First-principles data

cubic BaF2(111) on a fluorite-type NiSi2(111) substrate
functional: r²SCAN+rVV10
remark: an idealized interface; this method failed its lab check
inverse interface capacitance 1/C_i (ions frozen): 1.7 m²/F
extra SiO₂-equivalent thickness with electronic screening only: 0.6 angstrom

zircon-type HfSiO4(101) on a cubic Ir(100) substrate
functional: r²SCAN+rVV10
remark: an idealized interface; this method failed its lab check
inverse interface capacitance 1/C_i (ions frozen): 0.0 m²/F
extra SiO₂-equivalent thickness with electronic screening only: 0.0 angstrom

tetragonal ZrO2(001) on a hexagonal Co(10-10) substrate
functional: r²SCAN+rVV10
remark: an idealized interface; this method failed its lab check
inverse interface capacitance 1/C_i (ions frozen): -0.3 m²/F
extra SiO₂-equivalent thickness with electronic screening only: -0.1 angstrom

Fd-3m La2Zr2O7(110) on Im-3m Mo(110)
functional: r²SCAN+rVV10
remark: an idealized interface; this method failed its lab check
inverse interface capacitance 1/C_i (ions frozen): 2.2 m²/F
extra SiO₂-equivalent thickness with electronic screening only: 0.8 angstrom

C2/c Y2SiO5(20-1) on Im-3m Nb(110)
functional: r²SCAN+rVV10
remark: an idealized interface; this method failed its lab check
inverse interface capacitance 1/C_i (ions frozen): -1.2 m²/F
extra SiO₂-equivalent thickness with electronic screening only: -0.4 angstrom

tetragonal LaOCl(001) on a cubic Fe(100) substrate
functional: r²SCAN+rVV10
remark: an idealized interface; this method failed its lab check
inverse interface capacitance 1/C_i (ions frozen): -0.5 m²/F
extra SiO₂-equivalent thickness with electronic screening only: -0.2 angstrom

Fd-3m ZnGa2O4(100) on Fm-3m Au(100)
functional: r²SCAN+rVV10
remark: an idealized interface; this method failed its lab check
inverse interface capacitance 1/C_i (ions frozen): -1.4 m²/F
extra SiO₂-equivalent thickness with electronic screening only: -0.5 angstrom

cubic ZrO2(111) on a cubic CoSi2(111) substrate
functional: r²SCAN+rVV10
remark: an idealized interface; this method failed its lab check
inverse interface capacitance 1/C_i (ions frozen): -1.1 m²/F
extra SiO₂-equivalent thickness with electronic screening only: -0.4 angstrom

Fm-3m SrF2(111) on Fm-3m TiN(100)
functional: r²SCAN+rVV10
remark: an idealized interface; this method failed its lab check
inverse interface capacitance 1/C_i (ions frozen): 2.8 m²/F
extra SiO₂-equivalent thickness with electronic screening only: 1.0 angstrom

trigonal Si3N4(10-10) on a fcc Rh(110) substrate
functional: r²SCAN+rVV10
remark: an idealized interface; this method failed its lab check
inverse interface capacitance 1/C_i (ions frozen): -3.0 m²/F
extra SiO₂-equivalent thickness with electronic screening only: -1.0 angstrom

orthorhombic AlGaN2(100) on a tetragonal TiAl(101) substrate
functional: r²SCAN+rVV10
remark: an idealized interface; this method failed its lab check
inverse interface capacitance 1/C_i (ions frozen): -1.0 m²/F
extra SiO₂-equivalent thickness with electronic screening only: -0.4 angstrom

tetragonal MgF2(110) on a cubic CoSi2(110) substrate
functional: r²SCAN+rVV10
remark: an idealized interface; this method failed its lab check
inverse interface capacitance 1/C_i (ions frozen): 2.5 m²/F
extra SiO₂-equivalent thickness with electronic screening only: 0.9 angstrom

rhombohedral LaAlO3(11-20) (distorted by relaxation) on a cubic CoSi2(110) substrate
functional: r²SCAN+rVV10
remark: an idealized interface; this method failed its lab check
inverse interface capacitance 1/C_i (ions frozen): -0.5 m²/F
extra SiO₂-equivalent thickness with electronic screening only: -0.2 angstrom

trigonal GeO2(10-10) on a ML WSe2 substrate
functional: r²SCAN+rVV10
remark: an idealized interface; this method failed its lab check
inverse interface capacitance 1/C_i (ions frozen): 10.2 m²/F
extra SiO₂-equivalent thickness with electronic screening only: 3.5 angstrom

P4/nmm LaOCl(001) on Fm-3m Al(100)
functional: r²SCAN+rVV10
remark: an idealized interface; this method failed its lab check
inverse interface capacitance 1/C_i (ions frozen): 4.1 m²/F
extra SiO₂-equivalent thickness with electronic screening only: 1.4 angstrom

tetragonal LaOBr(001) on a cubic RuAl(100) substrate
functional: r²SCAN+rVV10
remark: an idealized interface; this method failed its lab check
inverse interface capacitance 1/C_i (ions frozen): -3.1 m²/F
extra SiO₂-equivalent thickness with electronic screening only: -1.1 angstrom

amorphous SiO2 on Ge(001), slab 1 of 3
functional: r²SCAN+rVV10
remark: an idealized interface; not checked against measurements
inverse interface capacitance 1/C_i (ions frozen): 3.7 m²/F
extra SiO₂-equivalent thickness with electronic screening only: 1.3 angstrom

monoclinic ScAl3N4(010) on a hexagonal Ru(10-11) substrate
functional: r²SCAN+rVV10
remark: an idealized interface; this method failed its lab check
inverse interface capacitance 1/C_i (ions frozen): -1.4 m²/F
extra SiO₂-equivalent thickness with electronic screening only: -0.5 angstrom

cubic CaF2(110) on an α-W(110) substrate
functional: r²SCAN+rVV10
remark: an idealized interface; this method failed its lab check
inverse interface capacitance 1/C_i (ions frozen): 0.8 m²/F
extra SiO₂-equivalent thickness with electronic screening only: 0.3 angstrom

P63mc BeO(11-20) on Fm-3m VN(100)
functional: r²SCAN+rVV10
remark: an idealized interface; this method failed its lab check
inverse interface capacitance 1/C_i (ions frozen): 3.4 m²/F
extra SiO₂-equivalent thickness with electronic screening only: 1.2 angstrom

cubic C(111) on a cubic TiC(100) substrate
functional: r²SCAN+rVV10
remark: an idealized interface; this method failed its lab check
inverse interface capacitance 1/C_i (ions frozen): -3.1 m²/F
extra SiO₂-equivalent thickness with electronic screening only: -1.1 angstrom

zircon-type HfSiO4(110) on a cubic TiN(100) substrate
functional: r²SCAN+rVV10
remark: an idealized interface; this method failed its lab check
inverse interface capacitance 1/C_i (ions frozen): -0.7 m²/F
extra SiO₂-equivalent thickness with electronic screening only: -0.3 angstrom

rock-salt MgO(100) on a rutile IrO2(110) substrate
functional: r²SCAN+rVV10
remark: an idealized interface; this method failed its lab check
inverse interface capacitance 1/C_i (ions frozen): 1.4 m²/F
extra SiO₂-equivalent thickness with electronic screening only: 0.5 angstrom

monoclinic Ta2O5(100) on a fcc Pd(111) substrate
functional: r²SCAN+rVV10
remark: an idealized interface; this method failed its lab check
inverse interface capacitance 1/C_i (ions frozen): -1.4 m²/F
extra SiO₂-equivalent thickness with electronic screening only: -0.5 angstrom

orthorhombic SrZrO3(010) on a face-centered cubic Ag(100) substrate
functional: r²SCAN+rVV10
remark: an idealized interface; this method failed its lab check
inverse interface capacitance 1/C_i (ions frozen): 0.1 m²/F
extra SiO₂-equivalent thickness with electronic screening only: 0.0 angstrom

rhombohedral Al2O3(0001) on an α-Al(111) substrate
functional: r²SCAN+rVV10
remark: an idealized interface; this method failed its lab check
inverse interface capacitance 1/C_i (ions frozen): 0.5 m²/F
extra SiO₂-equivalent thickness with electronic screening only: 0.2 angstrom

cubic CaF2(111) on a graphene substrate
functional: r²SCAN+rVV10
remark: an idealized interface; this method failed its lab check
inverse interface capacitance 1/C_i (ions frozen): 11.2 m²/F
extra SiO₂-equivalent thickness with electronic screening only: 3.9 angstrom

cubic SrF2(111) on a ML HfS2 substrate
functional: r²SCAN+rVV10
remark: an idealized interface; this method failed its lab check
inverse interface capacitance 1/C_i (ions frozen): 9.7 m²/F
extra SiO₂-equivalent thickness with electronic screening only: 3.3 angstrom

Fm-3m MgO(100) on Fm-3m TiC(100)
functional: r²SCAN+rVV10
remark: an idealized interface; this method failed its lab check
inverse interface capacitance 1/C_i (ions frozen): 1.4 m²/F
extra SiO₂-equivalent thickness with electronic screening only: 0.5 angstrom

cubic SrF2(111) on a tetragonal WSi2(110) substrate
functional: r²SCAN+rVV10
remark: an idealized interface; this method failed its lab check
inverse interface capacitance 1/C_i (ions frozen): 1.7 m²/F
extra SiO₂-equivalent thickness with electronic screening only: 0.6 angstrom

tetragonal LaOCl(001) on a fcc Pd(100) substrate
functional: r²SCAN+rVV10
remark: an idealized interface; this method failed its lab check
inverse interface capacitance 1/C_i (ions frozen): -1.4 m²/F
extra SiO₂-equivalent thickness with electronic screening only: -0.5 angstrom

trigonal Ca(OH)2(0001) on a cubic Ir(111) substrate
functional: r²SCAN+rVV10
remark: an idealized interface; this method failed its lab check
inverse interface capacitance 1/C_i (ions frozen): -0.7 m²/F
extra SiO₂-equivalent thickness with electronic screening only: -0.3 angstrom